formula & case & functional & remark & result \\
\hline
one iodine atom incorporated on the molybdenum sublattice of Mo₃Si at 4.1 Å below the silicon-terminated (110) face & - & rev-vdW-DF2 & - & signed vertical distance of I above the clean slab's top atoms -4.06 angstrom; shift of I from its lattice site 0.38 angstrom; I–Mo NN distance 2.53 angstrom; I–Si NN distance 2.72 angstrom; net charge on iodine (Bader partitioning) -0.38 e; maximum atomic displacement d_max in the host 0.36 angstrom \\
I_Si in TiSi₂(111) (C54 phase, Si termination, depth 4.4 Å) & indexed with a < b < c & rev-vdW-DF2 & the clean surface is partly reconstructed & signed vertical distance of I above the clean slab's top atoms -4.30 angstrom; shift of I from its lattice site 0.10 angstrom; I–Ti NN distance 2.63 angstrom; I–Si NN distance 2.76 angstrom; net charge on iodine (Bader partitioning) -0.64 e; maximum atomic displacement d_max in the host 0.38 angstrom \\